r²SCAN gives a (11-20)-oriented surface of HfMoN2 in P-6m2, no. 187 (slab thickness = 7.2 Å) a mean distance to the nearest neighbour of 2.066 Å, a distance between the film's outermost nuclei of 6.176 Å and a shortest distance between two atoms of 1.997 Å.
GGA-PBEsol gives a (11-20)-oriented surface of La2YLuO6 in P3m1, no. 156 (slab thickness = 3.8 Å) a mean distance to the nearest neighbour of 2.148 Å, a distance between the film's outermost nuclei of 2.520 Å and a shortest distance between two atoms of 2.088 Å.
GGA-PBE predicts that a (100)-oriented surface of Ru2PSb in Pmn21, no. 31 (slab thickness = 4.7 Å) has a mean distance to the nearest neighbour of 2.385 Å, a distance between the film's outermost nuclei of 3.756 Å and a shortest distance between two atoms of 2.277 Å.
GGA-PBEsol gives a (001)-oriented surface of RbLiF2 in C2/c, no. 15 (slab thickness = 3.9 Å) a mean distance to the nearest neighbour of 1.994 Å, a distance between the film's outermost nuclei of 2.641 Å and a shortest distance between two atoms of 1.760 Å.
DFT-LDA predicts that a (11-20)-oriented surface of Na2ClBr in R-3m, no. 166 (slab thickness = 4.0 Å) has a mean distance to the nearest neighbour of 2.627 Å, a distance between the film's outermost nuclei of 2.348 Å and a shortest distance between two atoms of 2.588 Å.
GGA-PBE predicts that the (111) surface of antifluorite Mg2Ge in Fm-3m (3.7 Å film) has a mean distance to the nearest neighbour of 2.737 Å, a distance between the film's outermost nuclei of 1.575 Å and a shortest distance between two atoms of 2.737 Å.
GGA-PBE gives a (010)-oriented surface of SnGeSTe in Cm, no. 8 (slab thickness = 4.2 Å) a mean distance to the nearest neighbour of 2.613 Å, a distance between the film's outermost nuclei of 2.103 Å and a shortest distance between two atoms of 2.489 Å.
GGA-PBE gives a (010)-oriented surface of TaVO5 in P21/m, no. 11 (slab thickness = 9.4 Å) a mean distance to the nearest neighbour of 1.780 Å, a distance between the film's outermost nuclei of 8.544 Å and a shortest distance between two atoms of 1.591 Å.
GGA-PBEsol gives a (001)-oriented surface of rock-salt titanium nitride in Fm-3m, no. 225 (slab thickness = 4.2 Å) a mean distance to the nearest neighbour of 2.037 Å, a distance between the film's outermost nuclei of 2.171 Å and a shortest distance between two atoms of 2.037 Å.
GGA-PBEsol predicts that a (100)-oriented surface of Mn2RuGe in Ama2, no. 40 (slab thickness = 4.1 Å) has a mean distance to the nearest neighbour of 2.473 Å, a distance between the film's outermost nuclei of 2.636 Å and a shortest distance between two atoms of 2.421 Å.
GGA-PBE predicts that a (11-20)-oriented surface of GaAl2AsSb2 in P3m1, no. 156 (slab thickness = 8.6 Å) has a mean distance to the nearest neighbour of 2.572 Å, a distance between the film's outermost nuclei of 7.279 Å and a shortest distance between two atoms of 2.448 Å.
GGA-PBE predicts that a (11-20)-oriented surface of TiTaCAl in R3m, no. 160 (slab thickness = 6.1 Å) has a mean distance to the nearest neighbour of 2.257 Å, a distance between the film's outermost nuclei of 4.620 Å and a shortest distance between two atoms of 2.037 Å.
GGA-PBEsol gives the (001) surface of Ruddlesden-Popper Ba2PbO4 in I4/mmm (6.6 Å film) a mean distance to the nearest neighbour of 2.346 Å, a distance between the film's outermost nuclei of 4.253 Å and a shortest distance between two atoms of 2.126 Å.
GGA-PBEsol predicts that a (11-20)-oriented surface of LiScS2 in P-6m2, no. 187 (slab thickness = 4.3 Å) has a mean distance to the nearest neighbour of 2.455 Å, a distance between the film's outermost nuclei of 2.978 Å and a shortest distance between two atoms of 2.412 Å.
GGA-PBE gives a 2D sheet of BiScSb2Se2Te4 a mean distance to the nearest neighbour of 2.852 Å, a height between the outermost atoms of 7.142 Å, a lattice constant a of 4.190 Å, a lattice constant b of 7.401 Å, a mean distance from Sb to its 6 nearest neighbours of 3.080 Å and a mean distance from Sc to its 6 nearest neighbours of 2.887 Å.
r²SCAN predicts that the (100) surface of Ru3Ga in I4/mmm (3.7 Å film) has a mean distance to the nearest neighbour of 2.492 Å, a distance between the film's outermost nuclei of 3.036 Å and a shortest distance between two atoms of 2.490 Å.
GGA-PBEsol gives a slab model of the (11-20) surface of CoAg (t ≈ 8 Å, outermost Ag atoms replaced with Al) a mean distance to the nearest neighbour of 2.398 Å, a height between the outermost atoms of 6.574 Å and a distance from a replaced site to the nearest atom of the rest of the film of 2.507 Å.
GGA-PBEsol gives a (11-20)-oriented surface of RuCoNiAl6 in P3m1, no. 156 (slab thickness = 4.0 Å) a mean distance to the nearest neighbour of 2.347 Å, a distance between the film's outermost nuclei of 2.230 Å and a shortest distance between two atoms of 2.296 Å.
DFT-LDA gives a (10-10)-oriented surface of hexagonal nickel selenide in P63/mmc, no. 194 (slab thickness = 12.5 Å) a mean distance to the nearest neighbour of 2.408 Å, a distance between the film's outermost nuclei of 11.34 Å and a shortest distance between two atoms of 2.391 Å.
DFT-LDA predicts that a 2D sheet of NbWTe2S2 has a mean distance to the nearest neighbour of 2.508 Å, a height between the outermost atoms of 3.987 Å, a lattice constant a of 3.271 Å, a lattice constant b of 5.785 Å, a mean distance from S to its 3 nearest neighbours of 2.403 Å and a mean distance from Te to its 3 nearest neighbours of 2.763 Å.
r²SCAN predicts that a (11-20)-oriented surface of InGa2As2Sb in P3m1, no. 156 (slab thickness = 4.3 Å) has a mean distance to the nearest neighbour of 2.479 Å, a distance between the film's outermost nuclei of 3.266 Å and a shortest distance between two atoms of 2.393 Å.
GGA-PBE predicts that a (10-10)-oriented surface of NiMoP2 in P63/mmc, no. 194 (slab thickness = 14.5 Å) has a mean distance to the nearest neighbour of 2.324 Å, a distance between the film's outermost nuclei of 13.64 Å and a shortest distance between two atoms of 2.237 Å.
PBE+D3(BJ) predicts that a sheet of Zn2PBr in P3m1 (1 layer) has a mean distance to the nearest neighbour of 2.369 Å, a height between the outermost atoms of 3.687 Å and a lattice constant a of 3.976 Å.
GGA-PBEsol predicts that a (100)-oriented surface of MgPb in C2/m, no. 12 (slab thickness = 16.4 Å) has a mean distance to the nearest neighbour of 3.124 Å, a distance between the film's outermost nuclei of 13.55 Å and a shortest distance between two atoms of 3.100 Å.
DFT-LDA predicts that the (001) surface of rock-salt NbC in Fm-3m (13.3 Å film) has a mean distance to the nearest neighbour of 2.160 Å, a distance between the film's outermost nuclei of 11.16 Å and a shortest distance between two atoms of 2.056 Å.
DFT-LDA gives a (010)-oriented surface of TiVO4 in Cmmm, no. 65 (slab thickness = 6.4 Å) a mean distance to the nearest neighbour of 1.819 Å, a distance between the film's outermost nuclei of 5.797 Å and a shortest distance between two atoms of 1.749 Å.
GGA-PBEsol gives a (010)-oriented surface of NbMn in Cmmm, no. 65 (slab thickness = 8.9 Å) a mean distance to the nearest neighbour of 2.527 Å, a distance between the film's outermost nuclei of 6.886 Å and a shortest distance between two atoms of 2.483 Å.
DFT-LDA predicts that the (110) surface of chalcopyrite ZnSnP2 in I-42d (7.9 Å film) has a mean distance to the nearest neighbour of 2.355 Å, a distance between the film's outermost nuclei of 6.371 Å and a shortest distance between two atoms of 2.288 Å.
r2SCAN+D3(BJ) predicts that a 2D sheet of bismuth telluroiodide (BiTeI) in P63mc, no. 186 (4 monolayers) has a mean distance to the nearest neighbour of 3.117 Å, a height between the outermost atoms of 25.01 Å and a mean spacing of the layers of 7.074 Å.
GGA-PBE predicts that the (100) surface of alpha-cristobalite-like CO2 in P41212 (4.1 Å film) has a mean distance to the nearest neighbour of 1.246 Å, a distance between the film's outermost nuclei of 5.202 Å and a shortest distance between two atoms of 1.188 Å.
GGA-PBE predicts that a slab model of the (010) surface of NbWSi4 (thickness ≈ 12 Å, indexed as {001} in the underlying tetragonal cell, Al substituted for the outermost Si) has a mean distance to the nearest neighbour of 2.639 Å, a height between the outermost atoms of 10.77 Å and a distance from a replaced site to the nearest atom of the rest of the film of 2.674 Å.
GGA-PBEsol predicts that a (11-20)-oriented surface of TaCu in R-3m, no. 166 (slab thickness = 6.9 Å) has a mean distance to the nearest neighbour of 2.579 Å, a distance between the film's outermost nuclei of 5.288 Å and a shortest distance between two atoms of 2.469 Å.